MoC (space group P-6m2), dissolved Mg, rich limits set by the pure elements or spontaneous vacancies, ignoring other compounds
functional: optB86b-vdW on r2SCAN geometries
remark: the same calculation in r2SCAN missed its lab check
Q (V_Mo mechanism, equilibrium, Mo-rich, from the most stable site): 8.48 eV
equilibrium activation energy for diffusion by the Mo vacancy mechanism, relative to its most stable site (C-rich limit): 8.03 eV

Mo2C (space group Pbcn), dissolved Ti, rich limits set by the pure elements or spontaneous vacancies, ignoring other compounds
functional: optB86b-vdW on r2SCAN geometries
remark: the same calculation in r2SCAN missed its lab check
Q (V_Mo mechanism, equilibrium, Mo-rich, from the most stable site): 5.42 eV
equilibrium activation energy for diffusion by the Mo vacancy mechanism, relative to its most stable site (C-rich limit): 5.14 eV

Mo$_3$Al (space group #223), solute Sn atoms, chemical-potential range limited by precipitation of the pure elements or by vacancies forming spontaneously, without other compounds as competing phases
functional: PBEsol on r2SCAN geometries
remark: the same calculation in r2SCAN missed its lab check; this route is in doubt
Q (V_Mo mechanism, equilibrium, Mo-rich, from the most stable site): 7.86 eV
equilibrium activation energy for diffusion by the Mo vacancy mechanism, relative to its most stable site (Al-rich limit): 6.27 eV